| crystal | space group | theory | volume [Å³/atom] |
|---|---|---|---|
| Fr3GaO3 | C2/m, monoclinic | r2SCAN+rVV10 | 24 |